{"formula": "zeta-dimanganese nitride", "xc": "DFT (r2SCAN)", "average phonon frequency of the Mn atoms [cm⁻¹]": 197, "average phonon frequency of the N atoms [cm⁻¹]": 441}
{"formula": "monoclinic Pt3Si", "xc": "DFT (r2SCAN)", "√⟨u_a²⟩ of Pt at 298 K [Å]": 0.073, "rms displacement of Pt along the b axis at 298 K [Å]": 0.072, "root mean square atomic displacement (Pt, ∥ c, 298 K) [Å]": 0.072, "√⟨u_a²⟩ of Si at 298 K [Å]": 0.075, "rms displacement of Si along the b axis at 298 K [Å]": 0.085, "root mean square atomic displacement (Si, ∥ c, 298 K) [Å]": 0.076}
{"formula": "LTT NiO4Pr2", "xc": "r2SCAN+U", "remark": "without LO-TO splitting", "maximum zone-center phonon frequency (no LO-TO splitting) [cm⁻¹]": 704}
{"formula": "geikielite (magnesium titanate)", "sg": "R-3", "case": "Ti 2p core level, reference: titanium, in space group 194", "xc": "DFT (r2SCAN)", "binding energy relative to the valence band maximum [eV]": 454.89, "ΔBE [eV]": 1.09, "ΔBE (initial-state contribution) [eV]": -1.00, "screening contribution to the core-level shift [eV]": 2.09}
{"formula": "N4Ta2Zn", "sg": "Fd-3m", "case": "holes", "xc": "r2SCAN + SOC", "remark": "The undoped crystal's own electrons and holes change the coefficient by 10 μV/K or more up to 10¹⁸ per cm³ at 600 K and up to 10¹⁹ at 900 K, and the second set's often at heavier doping and lower temperature too. Those values, of which some even have their sign reversed, hang on the gap, and on giving electrons and holes the same relaxation time. r2SCAN usually makes a gap too narrow. HSE06 gives these bands a gap of 1.10 eV", "Seebeck coefficient α for a doping density of 1e+18/cm³ at 900 K [uV/K]": -97, "Seebeck coefficient α for a doping density of 1e+19/cm³ at 900 K [uV/K]": 368, "Seebeck coefficient α for a doping density of 1e+20/cm³ at 900 K [uV/K]": 335, "Seebeck coefficient α for a doping density of 1e+21/cm³ at 900 K [uV/K]": 179}
{"formula": "Ag3AsO4 (silver arsenate)", "sg": "R3c", "xc": "hybrid DFT (HSE06)", "ε_∞": 4.04, "real part of the refractive index": 2.01, "birefringence Δn": 0.001, "below-bandgap Fresnel reflectance": 0.113, "electronic dipole polarizability [Å³ per formula unit]": 13.9}
{"formula": "FeNb2PdSn2", "sg": "I-42d", "case": "electrons", "xc": "r2SCAN + SOC", "remark": "The undoped crystal's own electrons and holes change the coefficient by 10 μV/K or more up to 10¹⁸ per cm³ at 600 K and up to 10¹⁹ at 900 K, and the second set's often at heavier doping and lower temperature too. Those values hang on the gap, and on giving electrons and holes the same relaxation time. HSE06 gives these bands a gap of 0.81 eV", "(S²σ/τ)_max at T = 300 K subject to abs(S) ≥ 100 μV/K [×10¹⁰ W/(m K² s)]": 13}
{"formula": "K2Mn3Te4", "sg": "Ibam", "case": "temp. 300 K", "xc": "r2SCAN+rVV10", "50% thermal conductivity accumulation frequency [cm⁻¹]": 30, "90% thermal conductivity accumulation frequency [cm⁻¹]": 81}
{"formula": "Mo2PtRh", "sg": "Pmm2", "xc": "DFT (r2SCAN)", "SC transition temperature (mu star = 0.10) [K]": 0.54, "SC transition temperature (mu star = 0.16) [K]": 0.00}
{"formula": "KS2Sm", "sg": "R-3m", "case": "temp. 300 K", "xc": "r2SCAN+rVV10", "lattice thermal conductivity (κ_l) along [100] [W/m-K]": 5.6, "lattice thermal conductivity κ_l in the b direction [W/m-K]": 5.6, "lattice thermal conductivity along the c axis [W/m-K]": 2.8}
{"formula": "La3O6Y", "sg": "Ia-3", "case": "temp. 300 K", "xc": "DFT (r2SCAN)", "median mean free path of heat carriers [nm]": 87, "median group speed of heat-conducting phonon modes [km/s]": 2.6, "κ-weighted median phonon relaxation time [ps]": 25}
{"formula": "CsCu3S2", "sg": "P-3m1", "xc": "r2SCAN+rVV10 and r2SCAN", "mean energy of the longitudinal polar phonons [meV]": 14}
{"formula": "CrOSe", "sg": "C2/m", "xc": "DFT (r2SCAN)", "one-dimensional rms displacement of Cr atoms at 0 K [Å]": 0.039, "one-dimensional rms displacement of O atoms at 0 K [Å]": 0.053, "one-dimensional rms displacement of Se atoms at 0 K [Å]": 0.041}
{"formula": "cation-ordered rock salt lithium orthoniobate", "case": "electrons", "xc": "HSE06 + SOC", "Seebeck coefficient α for a doping density of 1e+18/cm³ at 900 K [uV/K]": -750, "Seebeck coefficient α for a doping density of 1e+19/cm³ at 900 K [uV/K]": -552, "Seebeck coefficient α for a doping density of 1e+20/cm³ at 900 K [uV/K]": -354, "Seebeck coefficient α for a doping density of 1e+21/cm³ at 900 K [uV/K]": -160}
{"formula": "La3S6Sb", "sg": "Cmc21", "xc": "r2SCAN+rVV10", "upper bound on the polar well depth [meV per atom]": 56.6, "total-energy difference E(nonpolar reference) − E(polar) [meV per atom]": 136}
{"formula": "GeMgO4Zn", "sg": "P4122", "xc": "DFT (r2SCAN)", "highest phonon frequency ω_max [cm⁻¹]": 787, "ω_LO,max at Γ [cm⁻¹]": 784, "DOS-weighted average phonon frequency ω_av [cm⁻¹]": 389, "first-moment Debye temperature [K]": 746, "maximum phonon gap width Δω_max [cm⁻¹]": 116, "zero-point vibrational energy [meV per atom]": 72.4}
{"formula": "PdS2", "sg": "C2/m", "xc": "r2SCAN+rVV10", "mean onsite force constant of the palladium atoms [N/m]": 173, "mean onsite force constant of the sulfur atoms [N/m]": 164}
{"formula": "LiAlMo2O8 (lithium aluminum molybdate)", "sg": "P-1", "xc": "DFT (r2SCAN)", "Fröhlich-model mass m* of valence-band holes [m_e]": 11, "Fröhlich-model mass m* of conduction electrons [m_e]": 8.0}
{"formula": "wurtzite magnesium telluride", "xc": "r2SCAN+rVV10", "temperature derivative of thermal pressure in the a direction at 300 K [MPa/K]": 0.59, "thermal pressure coefficient along the b axis at 300 K [MPa/K]": 0.59, "c-axis thermal pressure coefficient at 300 K [MPa/K]": 0.51}
{"formula": "F6K2MoNa", "sg": "Fm-3m", "xc": "r2SCAN+U", "remark": "has imaginary modes; without LO-TO splitting", "maximum zone-center phonon frequency (no LO-TO splitting) [cm⁻¹]": 558}
{"formula": "CsCl-type AgSc", "xc": "DFT (r2SCAN)", "highest phonon frequency ω_max [cm⁻¹]": 223, "DOS-weighted average phonon frequency ω_av [cm⁻¹]": 124, "first-moment Debye temperature [K]": 238, "maximum phonon gap width Δω_max [cm⁻¹]": 26, "zero-point vibrational energy [meV per atom]": 23.1, "c_V(298 K) [J/(g K)]": 0.315}
{"formula": "Bi2MgTe4", "sg": "R-3m", "case": "electrons", "xc": "HSE06 + SOC", "Seebeck coefficient α for a doping density of 1e+18/cm³ at 300 K [uV/K]": -324, "Seebeck coefficient α for a doping density of 1e+19/cm³ at 300 K [uV/K]": -153, "Seebeck coefficient α for a doping density of 1e+20/cm³ at 300 K [uV/K]": -44}
{"formula": "GeKNaO3", "sg": "Pna21", "case": "electrons", "xc": "r2SCAN + SOC", "Seebeck coefficient α for a doping density of 1e+18/cm³ at 300 K [uV/K]": -388, "Seebeck coefficient α for a doping density of 1e+19/cm³ at 300 K [uV/K]": -199, "Seebeck coefficient α for a doping density of 1e+20/cm³ at 300 K [uV/K]": -61}
{"formula": "CaO2Zn", "sg": "Pna21", "xc": "DFT (r2SCAN)", "remark": "signs depend on the cell's orientation", "second harmonic generation (SHG) coefficient d33 [pm/V]": -3.99, "second harmonic generation (SHG) coefficient d31 [pm/V]": -0.63, "second harmonic generation (SHG) coefficient d32 [pm/V]": -0.32}